DFT results

Ti4AlC2S in P-6m2 by DFT (PBEsol) => bulk modulus 163 GPa
Ag$_{4}$Sc$_{3}$Y in Im$\bar{3}$m by PET-OMAD-S (machine-learned potential) => bulk modulus 80 GPa